Simulation summary

With optB86b-vdW, we obtain for the point defect Hg_Ag in Ag2CaS2 [P-3m1] (1 of 18 replaced) (remark: doubtful: it includes the strain energy of another functional's geometry) a substitution energy of 1.01 eV. Calculations on the (100) surface plane of Pd3Co [I4/mmm] (5.7 Å thick film) with r²SCAN yield a work function of 4.79 eV.